When a recoiling As atom in ordered In₀.₅Ga₀.₅As (CuAu-ordered zinc blende lattice, site with 2 Ga and 2 In neighbours, 144-atom simulation cell at 0 K, recoil launched along [-1 0.25 0.08], 41° from the nearest bond direction, its line passing 1.6 Å from the Ga atom 1.9 Å in front) is calculated with r2SCAN molecular dynamics (remark: not checked against measurements; from the kinematics of one head-on collision with a free atom), the minimum Xe ion energy to give the threshold recoil (for any lasting damage) is 17.7 eV and the minimum electron energy to give the threshold recoil (for any lasting damage) is 402 keV.